Simulation summary

Formula & Space group & Case & Functional & Remark & Result \\
\hline
SSe₃Sn₄ & P4/mmm & - & PBEsol & - & volume 26 Å³/atom \\
Ba2ZrTiO6 & P4mm & -3% biaxial strain in the (001) plane & B3LYP & - & calculated smallest direct gap 4.536 eV \\
Be & P63/mmc & +1.6% biaxial strain in the (0001) plane, other dimensions held & PBE & - & density of states within about 0.2 eV of the Fermi level 0.069 states/eV per atom \\
ReMoO6 & P4mm & - & WC & doubtful: it includes the strain energy of another functional's geometry & energy relative to the P4212 order -7.456 meV/atom \\